DFT results

compound  system  theory  remark  shorter reacting Al-O distance at the transition state [angstrom]  longer reacting Al-O distance at the transition state [angstrom]  shorter reacting C-Al distance at the transition state [angstrom]  longer reacting C-Al distance at the transition state [angstrom]
OH-terminated amorphous Al₂O₃ (7.2 OH nm⁻²)  reaction [C2H3O2]* + AlMe3 → Me* + [C2H3O2]AlMe2* (AlMe3 = trimethylaluminium) at a full inhibitor layer of acetic acid (bound by AcOH + OH* → C2H3O2* + H2O; 5.4 per nm²), less one molecule per cell,, surface cell area 1.11 nm²  r2SCAN+rVV10  one patch of a glass that a learned potential made; the reference layer relaxed to a lower form; the slab has a lower form  1.93  2.04  2.07  2.56